Calculated properties

According to rMS-RPBEl, AlAs$_4$GaSr$_3$ in No. 8 (remark: doubtful: it includes the strain energy of another functional's geometry) has an energy of mixing from Sr3Ga2As4 and Sr3Al2As4 in the C2/m structure of 0.165 meV/atom.